BeVO₂(AsO₄) (Fdd2) by DFT (r2SCAN) → volume per atom 15.1 Å3/atom
CrO(PO₄) (P4/n) by r2SCAN+U+rVV10 → volume per atom 10.9 Å3/atom
KLaTe₂ (R-3m) by DFT (r2SCAN) → magnetic moment per atom 0.00 μ_B/atom
C14 Laves phase GdOs₂ by DFT (r2SCAN) → bulk modulus K 216 GPa
CoAsO₄ (P2₁/c), no spin by DFT (PBE) → ρ_calc 5.89 g/cc, crystal binding energy relative to isolated atoms 4.46 eV/atom
YScF6 (Fm-3m) by hybrid DFT (HSE06) → calculated energy band gap 9.37 eV
Zr₂PTe₂ (R-3m) by DFT (r2SCAN) → bulk modulus K 33 GPa
Cu₂Fe₅S₈ (P1) by DFT (r2SCAN) → noncollinear (NCL) energy gain ΔE vs. the lowest collinear (CL) state 0.0 meV per magnetic atom, stabilisation energy of non-collinear magnetic order at fixed crystal structure 0.0 meV per magnetic atom, energy gain of noncoplanar order over the lowest coplanar or collinear state 0.0 meV per magnetic atom, energy lowering from the trial's own spin structure to the most stable one found, whether collinear or non-collinear 0.0 meV per magnetic atom, net magnetic moment per magnetic atom with unconstrained spin directions 0.80 μB, magnetisation μ₀M with spins free to rotate 0.16 T